DFT results

DFT (PBEsol) predicts that monoclinic PbNiCoS₄ in Cm, #8 has a Pb-site bond length averaged over the 6 nearest neighbours of 2.735 Å.
DFT (PBEsol) gives CdPbSi2O7 in C2 a Pb-site bond length averaged over the 6 nearest neighbours of 2.173 Å.
DFT (PBE) predicts that monoclinic Pb₆SSe₂Te₃ in C2/m, #12 has a Pb-site bond length averaged over the 6 nearest neighbours of 3.177 Å.